{"formula": "non-crystalline In–Ga–Zn oxide with [In]:[Ga]:[Zn] = 1:4:1", "case": "O atom (bonded to 2 Ga and 1 Zn; 3.52 Å from the defect) at an O vacancy (charge 0; the missing O was bonded to 3 Ga and 1 Zn; nearest metals Ga at 1.4 Å, Ga at 1.8 Å, Ga at 2.4 Å, Zn at 2.5 Å and Ga at 3.7 Å)", "xc": "r2SCAN", "remark": "such values missed their lab check; a learned potential made the glass", "quadrupole coupling C_Q of ¹⁷O [MHz]": -4.99, "field-gradient asymmetry η": 0.73}
{"formula": "non-crystalline In–Ga–Zn oxide with [In]:[Ga]:[Zn] = 1:1:4", "case": "O atom (bonded to 1 In and 2 Zn; to 2 In and 2 Zn without the defect; 2.76 Å from the defect) at interstitial H (charge +1; as a hydroxyl; nearest metals Zn at 2.4 Å, In at 2.5 Å, Zn at 2.5 Å, In at 2.6 Å and Zn at 2.7 Å)", "xc": "LAK on r²SCAN geometries", "remark": "such values missed their lab check; a learned potential made the glass; includes a lasting rearrangement of the glass", "quadrupole coupling C_Q of ¹⁷O [MHz]": 2.40}
{"formula": "amorphous Ga-Zn oxide (Ga:Zn = 2:1)", "case": "O atom (bonded to 3 Ga at 1.83 to 1.99 Å), defect-free, quenched sample 4", "xc": "LAK on r²SCAN geometries", "remark": "such values missed their lab check; a learned potential made the glass", "quadrupole coupling C_Q of ¹⁷O [MHz]": 5.28}
{"formula": "amorphous In-Ga oxide (In:Ga = 1:2)", "case": "O atom (bonded to 1 In and 2 Ga; 2.94 Å from the defect) at an O vacancy holding one H (charge -1; as H on metal; the missing O was bonded to 2 In and 1 Ga; nearest metals In at 1.6 Å, Ga at 1.8 Å, In at 2.5 Å, Ga at 3.1 Å and Ga at 3.3 Å)", "xc": "LAK on r²SCAN geometries", "remark": "such values missed their lab check; a learned potential made the glass; metals trap two of the electrons, and in HSE06 such forms are almost never as stable as charge +1", "quadrupole coupling C_Q of ¹⁷O [MHz]": 5.08}